Computed values

Task: estimate the r2SCAN result for La2CuPN (P21/m).
Answer: elastic constant (C44) 55.5 GPa, elastic constant (C55) 42.2 GPa, elastic constant (C66) 53.0 GPa, elastic constant (C15) 6.3 GPa, elastic constant (C25) -2.7 GPa and elastic constant (C35) 6.1 GPa

Task: estimate the r2SCAN result for Sr2Rh3Sn (R-3m).
Answer: elastic constant (C11) 159 GPa, elastic constant (C12) 56.2 GPa, elastic constant (C13) 72.9 GPa, elastic constant (C33) 185 GPa, elastic constant (C44) 34.7 GPa and elastic constant (C14) 8.6 GPa

Task: estimate the r2SCAN result for Sc2Zn6Si3 (P-62m).
Answer: elastic constant (C11) 174 GPa, elastic constant (C12) 68.3 GPa, elastic constant (C13) 51.9 GPa, elastic constant (C33) 179 GPa and elastic constant (C44) 50.1 GPa

Task: estimate the r2SCAN result for Hf2InGa (P4/mmm).
Answer: elastic constant (C11) 202 GPa, elastic constant (C12) 66.8 GPa, elastic constant (C13) 74.6 GPa, elastic constant (C33) 182 GPa, elastic constant (C44) 80.5 GPa and elastic constant (C66) 29.8 GPa

Task: estimate the r2SCAN result for Dy2CuGe4O12 (P-1).
Answer: elastic constant (C24) -19.6 GPa, elastic constant (C25) -9.5 GPa, elastic constant (C26) -2.5 GPa, elastic constant (C34) -25.2 GPa, elastic constant (C35) -9.9 GPa and elastic constant (C36) -38.7 GPa

Task: estimate the r2SCAN result for Ag6ZnGa5 (C2/m).
Answer: elastic constant (C11) 147 GPa, elastic constant (C12) 63.2 GPa, elastic constant (C13) 66.9 GPa, elastic constant (C22) 120 GPa, elastic constant (C23) 86.7 GPa and elastic constant (C33) 87.6 GPa

Q: What does r2SCAN give for CaCuMg14O16 (Pmmm)?
A: The elastic constant (C44) is 139 GPa, the elastic constant (C55) is 131 GPa and the elastic constant (C66) is 142 GPa.

Q: What does r2SCAN give for Rb4SnO4 (P-1)?
A: The elastic constant (C44) is 13.6 GPa, the elastic constant (C55) is 14.2 GPa, the elastic constant (C66) is 13.2 GPa, the elastic constant (C14) is -2.6 GPa, the elastic constant (C15) is 6.5 GPa and the elastic constant (C16) is -1.6 GPa.

Q: What does r2SCAN+U give for CoCr(PO4)2 (P21/m)?
A: The elastic constant (C46) is 3.6 GPa.

Q: What does r2SCAN+rVV10 give for Ba2P3 (P21/c)?
A: The elastic constant (C44) is 18.2 GPa, the elastic constant (C55) is 17.9 GPa, the elastic constant (C66) is 29.2 GPa, the elastic constant (C15) is 1.1 GPa, the elastic constant (C25) is 1.5 GPa and the elastic constant (C35) is 0.6 GPa.

Q: What does r2SCAN give for InCr2Se4 (Fd-3m)?
A: The elastic constant (C11) is 81.6 GPa, the elastic constant (C12) is 61.5 GPa and the elastic constant (C44) is 32.6 GPa.

Task: estimate the r2SCAN result for Cu7Ag (P-1).
Answer: elastic constant (C24) -9.5 GPa, elastic constant (C25) -6.2 GPa, elastic constant (C26) -27.7 GPa, elastic constant (C34) 19.0 GPa, elastic constant (C35) -13.6 GPa and elastic constant (C36) 14.6 GPa

Q: What does r2SCAN give for Ti2Ru (Cmcm)?
A: The elastic constant (C44) is 101 GPa, the elastic constant (C55) is 69.3 GPa and the elastic constant (C66) is 87.8 GPa.

Q: What does r2SCAN give for dimanganese nitride (P-31m)?
A: The elastic constant (C11) is 218 GPa, the elastic constant (C12) is 54.2 GPa, the elastic constant (C13) is 51.6 GPa, the elastic constant (C33) is 210 GPa, the elastic constant (C44) is 90.0 GPa and the elastic constant (C15) is -0.9 GPa.

Task: estimate the r2SCAN result for Sc8RhGa2 (C2/m).
Answer: elastic constant (C46) 3.3 GPa

Task: estimate the r2SCAN result for K2Hf(PO4)2 (P-3).
Answer: elastic constant (C11) 82.8 GPa, elastic constant (C12) 3.1 GPa, elastic constant (C13) 36.1 GPa, elastic constant (C33) 97.7 GPa, elastic constant (C44) 18.8 GPa and elastic constant (C14) 5.7 GPa

Q: What does r2SCAN give for Sr2Pd3ZnGa4 (P-4m2)?
A: The elastic constant (C11) is 117 GPa, the elastic constant (C12) is 49.0 GPa, the elastic constant (C13) is 72.8 GPa, the elastic constant (C33) is 102 GPa, the elastic constant (C44) is 27.0 GPa and the elastic constant (C66) is 11.7 GPa.

Task: estimate the r2SCAN result for CaPt3Si2 (C2/m).
Answer: elastic constant (C46) 2.1 GPa

Q: What does r2SCAN give for Rb3VO(CO3)(O2)2 (Cm)?
A: The elastic constant (C44) is 16.0 GPa, the elastic constant (C55) is 14.6 GPa, the elastic constant (C66) is 6.7 GPa, the elastic constant (C15) is 1.3 GPa, the elastic constant (C25) is 0.3 GPa and the elastic constant (C35) is 0.0 GPa.

Q: What does r2SCAN+U give for CaLa2MoO6 (P21/c)?
A: The elastic constant (C46) is 9.0 GPa.

Q: What does r2SCAN give for MoFeB2 (Amm2)?
A: The elastic constant (C11) is 497 GPa, the elastic constant (C12) is 111 GPa, the elastic constant (C13) is 192 GPa, the elastic constant (C22) is 430 GPa, the elastic constant (C23) is 216 GPa and the elastic constant (C33) is 504 GPa.

Q: What does r2SCAN give for Ba3LaInO6 (R-3c)?
A: The elastic constant (C11) is 140 GPa, the elastic constant (C12) is 61.6 GPa, the elastic constant (C13) is 50.4 GPa, the elastic constant (C33) is 220 GPa, the elastic constant (C44) is 36.1 GPa and the elastic constant (C14) is 5.1 GPa.

Q: What does r2SCAN+rVV10 give for Al3Te3I (Pnma)?
A: The elastic constant (C11) is 27.6 GPa, the elastic constant (C12) is 9.2 GPa, the elastic constant (C13) is 10.6 GPa, the elastic constant (C22) is 65.0 GPa, the elastic constant (C23) is 6.6 GPa and the elastic constant (C33) is 22.1 GPa.

Q: What does r2SCAN give for LaRh2Si2 (P4/nmm)?
A: The elastic constant (C11) is 221 GPa, the elastic constant (C12) is 119 GPa, the elastic constant (C13) is 117 GPa, the elastic constant (C33) is 210 GPa, the elastic constant (C44) is 69.0 GPa and the elastic constant (C66) is 50.3 GPa.